Computed values

compound, symmetry, case, theory, remark, result
Cu2Y3Mg4, No. 12, "(100) surface plane, 7.7 Å slab", DFT-PBEsol, -, computed band gap 0.0 eV
Au5Ag2In3, C2/c, "(001) surface, 7.7 Å film", DFT-r2SCAN, -, mean distance to the nearest neighbour 2.771 Å; distance between the film's outermost nuclei 6.412 Å; shortest distance between two atoms 2.682 Å
CdHg2ZnS4, I-42m, "(100) surface, 11.5 Å film", DFT-HSE06, -, computed smallest direct gap 1.825 eV
IrTa, No. 141, "(001) surface plane, 10.4 Å slab", PET-OMat-S (machine-learned potential), -, surface energy 2.6 J/m2
ordered Cs0.5Rb0.5BiS2, No. 5, -, DFT-PBEsol, -, volume 35 Å³/atom
YV2Al4, I4/mmm, "(101) surface, 4.1 Å film", DFT-r2SCAN, -, density of states within about 0.2 eV of the Fermi level 1.119 states/eV per atom
Ni5Pd2Fe, No. 55, "neutral iron on the nickel site (Fe_Ni) (site 3 of 3), 32-site supercell", HISS, "doubtful: the cells may be in different spin or electronic states, so their differences needn't come from the stated change", density of states within about 0.4 eV of the Fermi level 0.213 states/eV per atom; spin polarisation near the Fermi level -23.63 %; net spin moment of the cell 36.84 μB
VAgSrO4, No. 11, "zinc substitutional on silver (Zn_Ag), on 1 of 4 sublattice sites", DFT-PBEsol, -, lattice constant a 5.578 Å; lattice constant b 6.092 Å; lattice constant c 6.682 Å; mean distance from the doped site to its 4 nearest neighbours 2.005 Å; change in volume per atom -2.016 %
Ga2ZnMn5, No. 139, "(100) surface plane, 7.5 Å slab", DFT-r2SCAN, -, density of states within about 0.2 eV of the Fermi level 0.565 states/eV per atom; spin polarisation near the Fermi level -43.49 %; largest spin moment on one atom 4.072 μB
Na3Sr3Sb2Bi, No. 189, "(10-10) surface plane, 7.1 Å slab", DFT-PBEsol, -, ionization energy 3.0 eV
AgZrHf, No. 129, "neutral zirconium vacancy (V_Zr), 24-atom supercell, referenced to the pure elements", MACE-MPA-0 (machine-learned potential), doubtful: it relaxed to a cell whose proportions differ from the given one's by over 8%, formation energy 2.4 eV
ordered Ta1.5Nb0.5O5, No. 1, -, DFT (LDA), -, computed widest gap near the Fermi level 2.850 eV; computed gap between filled and empty levels 2.850 eV
EuI2 (europium diiodide), No. 61, "tellurium substitutional on iodine (Te_I) (3-fold site), on 1 of 16 sublattice sites", DFT-PBEsol, -, net spin moment of the cell 55 μB; largest spin moment on one atom 6.882 μB
V4Rh, C2/m, "(001) surface, 13.1 Å film", DFT-r2SCAN, -, density of states within about 0.2 eV of the Fermi level 1.013 states/eV per atom
Al2TaZr3C2, No. 8, -, DFT-PBEsol, -, formation energy -0.7 eV/atom
W4LaNa5O16, No. 88, "mercury substitutional on sodium (Hg_Na) (6-fold site), on 1 of 10 sublattice sites", BEEF-vdW, -, net spin moment of the cell 0.998 μB; largest spin moment on one atom 0.412 μB
Sc2PdCu2, I4/mmm, -, DFT-HSE06, -, density of states within about 0.2 eV of the Fermi level 0.386 states/eV per atom
MoTiC, No. 109, "(110) surface plane, 7.5 Å slab", r²SCAN+SOC, -, surface energy 2.9 J/m2
Zr2Nb2Fe4As3P, Pm, -, HSE03, -, density of states within about 0.4 eV of the Fermi level 0.486 states/eV per atom
InAg2Au6, No. 12, "(010) surface plane, 8.3 Å slab", DFT-PBEsol, -, surface energy 1.1 J/m2
NiRhP, No. 157, -, DFT-r2SCAN, -, density of states within about 0.4 eV of the Fermi level 0.436 states/eV per atom
SnPb4Se5, No. 12, -, r²SCAN+SOC, doubtful: it includes the strain energy of another functional's geometry, formation energy -0.5 eV/atom
Fe4Co, Fmmm, "(001) surface, 9.9 Å film", DFT-PBEsol, -, surface energy 2.9 J/m2
beta-AuTi3, No. 223, "zirconium substitutional on gold (Zr_Au), 25% Zr doping", DFT-PBEsol, -, density of states within about 0.4 eV of the Fermi level 1.268 states/eV per atom
CdCu2O4, No. 88, "sulfur substitutional on oxygen (S_O), on 1 of 16 sublattice sites", DFT-HSE06, -, computed widest gap near the Fermi level 1.325 eV; computed gap between filled and empty levels 1.325 eV
Ag2CuPS4, I-4, "Si substituting for P, 1 in 4", DFT (LDA), doubtful: it includes the strain energy of another functional's geometry, substitution energy -1.0 eV
Sr3MgIn, Cmcm, "(001) surface, 8.7 Å film", DFT-PBEsol, -, work function 3.0 eV
Mg6Ga5Al, Immm, "(001) surface, 19.2 Å film", SCAN+rVV10, doubtful, density of states within about 0.2 eV of the Fermi level 0.377 states/eV per atom
Zn3Se2Te, No. 156, "neutral selenium on the tellurium site (Se_Te), 24-atom supercell, referenced to the pure elements", DFT-r2SCAN, -, formation energy -0.7 eV
GaAl3BP5, No. 8, -, DFT-HSE06, doubtful: it includes the strain energy of another functional's geometry, energy of mixing from Al3B2P5 and Al3Ga2P5 in the Imm2 structure 20.53 meV/atom
Mo15Sr, No. 166, near configuration, rev-vdW-DF2, doubtful: it includes the strain energy of another functional's geometry, interaction energy of the pair (negative for attraction) -0.686 eV
NiLa2S, No. 63, "neutral sulfur self-interstitial (S_i), 32-site supercell", DFT-r2SCAN, -, density of states within about 0.4 eV of the Fermi level 0.665 states/eV per atom